WC run on Sc2Ti2SiGe (Imma) (remark: doubtful: it includes the strain energy of another functional's geometry) finished: energy of mixing from ScTiSi and ScTiGe in the P4/nmm structure = 0.024 meV/atom